| Crystal | Space group | Case | Theory | Remark | Result |
|---|---|---|---|---|---|
| polar orthorhombic HfO2 (space group 29) with cation-site Ca at 3.12% and compensating O vacancies on 1.56% of the O sublattice | - | (001) film at +2% biaxial strain, one quasi-random Hf31CaO63 cell, single domain, axis 1 the long one and 3 along the polarization as counted from fluorite | r²SCAN+rVV10 | not checked against measurements | piezoelectric constant e33 -1.95 C/m²; piezoelectric constant e31 -2.75 C/m²; piezoelectric constant e32 -1.80 C/m²; piezoelectric constant e15 -0.54 C/m²; piezoelectric constant e24 0.39 C/m² |
| α-quartz silica | P3221 | N_i, net spin 1 μB at charge 0 and 0 μB at charge -1 | DD-r²SCAN | such barriers missed their lab check, and real ones can be far lower | classical capture barrier from the configuration-coordinate curves (electron capture at charge 0) 1.04 eV; Marcus capture barrier (electron capture at charge 0) 0.19 eV; Marcus capture barrier (hole capture at charge -1) 1.98 eV |
| gallium zinc oxide (amorphous, 5 Ga per 1 Zn) | - | O atom (neighbours Ga at 1.90 Å (which has 4 O), Ga at 1.95 Å (5 O), Ga at 2.01 Å (5 O), Zn at 2.03 Å (5 O)), defect-free, quenched sample 1 | r²SCAN | not checked against measurements; a learned potential made the glass | initial-state O 1s binding-energy shift (relative to its element's mean in the defect-free film) 0.43 eV |
| Ru at the Cu(111)/TaN(0001) coincidence interface with N-terminated WC-type TaN | - | one solute atom per 0.66 nm², matched at 4:3 surface cells, rotated by 30°, TaN strained by -0.6% and -0.6% | r²SCAN | not checked against measurements; an idealized interface, with no sites tried inside the TaN | segregation energy from a substitutional site in bulk Cu (negative if bound) (most stable site) -0.24 eV |